## vanadyl molybdate (space group P4/n), In substituting for vanadium, 1 of 4 replaced
rVV10 results
DOS near E<sub>F</sub> (about ±0.4 eV): 0.128 states/eV per atom
spin polarization near the Fermi level: 88.62 %
M<sub>tot</sub> per cell: 2 μ_B
maximum spin magnetic moment on a single atom: 0.493 μ_B

## Ta<sub>2</sub>GaC MAX phase
HSE12 results
DOS near E<sub>F</sub> (about ±0.4 eV): 0.263 states/eV per atom

## Ti2NbMoSe8 (space group P1), Bi substituting for Se (site 1 of 4), 1 in 32
LDA results
DOS near E<sub>F</sub> (about ±0.4 eV): 0.608 states/eV per atom

## La<sub>2</sub>Pd<sub>5</sub>Si<sub>2</sub> (space group P4/mmm)
BEEF-vdW results
DOS near E<sub>F</sub> (about ±0.4 eV): 0.467 states/eV per atom

## RhPtNi2Ge2 (space group P4mm), Al substituting for Ge (next to 4 Ni, 4 Pt and 1 Rh), 25% Al
r2SCAN results
DOS near E<sub>F</sub> (about ±0.4 eV): 0.560 states/eV per atom

## Ag<sub>6</sub>InSb (space group I4/mmm)
optB88-vdW results
DOS near E<sub>F</sub> (about ±0.4 eV): 0.271 states/eV per atom

## Y<sub>5</sub>PtS<sub>4</sub> (space group I4/mmm), neutral antisite Pt on the Y sublattice (next to 6 S), 30-atom supercell
BEEF-vdW results
DOS near E<sub>F</sub> (about ±0.4 eV): 0.469 states/eV per atom

## Y<sub>2</sub>Cu<sub>2</sub>GeSn (space group P3m1), neutral vacancy on the Sn sublattice, 24-atom supercell
PBEsol results
DOS near E<sub>F</sub> (about ±0.4 eV): 0.403 states/eV per atom

## Mg<sub>3</sub>Y<sub>3</sub>CuSi<sub>2</sub> (space group P-62m), Hf substituting for Y, 1 of 9 replaced
HISS results
DOS near E<sub>F</sub> (about ±0.4 eV): 0.302 states/eV per atom

## MgSc<sub>4</sub>RuGa<sub>2</sub> (space group R-3m)
vdW-DF-cx results
DOS near E<sub>F</sub> (about ±0.4 eV): 0.474 states/eV per atom

## Ta4Pd (space group P-1)
rev-vdW-DF2 results
DOS near E<sub>F</sub> (about ±0.4 eV): 0.859 states/eV per atom

## Nb3Au2 (space group I4/mmm), Pt substituting for Au, 1 in 10
r2SCAN-L results
DOS near E<sub>F</sub> (about ±0.4 eV): 0.692 states/eV per atom

## C54 TiSi2 (space group Fddd), Pb substituting for Ti, 1 in 12
AM05 results
DOS near E<sub>F</sub> (about ±0.4 eV): 0.402 states/eV per atom

## Ba<sub>2</sub>Pd<sub>4</sub>SbBi<sub>3</sub> (space group C222), Pb substituting for Bi (4-fold site), 1 of 9 replaced
r2SCAN results
DOS near E<sub>F</sub> (about ±0.4 eV): 0.506 states/eV per atom

## Nb2PtNi (space group P4/mmm), Pd substituting for Ni, 1 in 8
optPBE-vdW results
DOS near E<sub>F</sub> (about ±0.4 eV): 0.750 states/eV per atom

## Au<sub>5</sub>Cu (space group P-62m), Ag substituting for Au (next to 9 Au and 3 Cu), 1 of 30 replaced
LDA results
DOS near E<sub>F</sub> (about ±0.4 eV): 0.285 states/eV per atom

## V2WFe (space group Fm-3m), Mn substituting for V, 1 in 16
PBEsol results
DOS near E<sub>F</sub> (about ±0.4 eV): 0.859 states/eV per atom
spin polarization near the Fermi level: 12.21 %
M<sub>tot</sub> per cell: 2.685 μ_B
maximum spin magnetic moment on a single atom: 1.540 μ_B

## TiCr2 (space group Fd-3m), Mo substituting for Ti, 1 in 8
rev-vdW-DF2 results
DOS near E<sub>F</sub> (about ±0.4 eV): 0.728 states/eV per atom

## Zr<sub>8</sub>Rh (space group I4/mmm)
r2SCAN+SOC results
DOS near E<sub>F</sub> (about ±0.4 eV): 1.363 states/eV per atom

## Y<sub>4</sub>Si<sub>3</sub> (space group I-43d)
BEEF-vdW results
remark: doubtful: the average over energy may be far from the value at the Fermi level itself, and can even change the other way
DOS near E<sub>F</sub> (about ±0.4 eV): 0.442 states/eV per atom

## PdNiGe (space group P4/nmm), neutral N at an interstitial site, 24-atom supercell
OFR2 results
DOS near E<sub>F</sub> (about ±0.4 eV): 0.427 states/eV per atom

## Ge<sub>2</sub>Te<sub>3</sub>, isolated sheet
BLYP results
DOS near E<sub>F</sub> (about ±0.4 eV): 0.651 states/eV per atom

## CaAgGa<sub>4</sub> (space group C2/m)
TM results
DOS near E<sub>F</sub> (about ±0.4 eV): 0.348 states/eV per atom

## RuNiCu<sub>2</sub>Al<sub>4</sub> (space group Amm2), Zn substituting for Al (site 1 of 2), 1 of 16 replaced
PBEsol results
DOS near E<sub>F</sub> (about ±0.4 eV): 0.315 states/eV per atom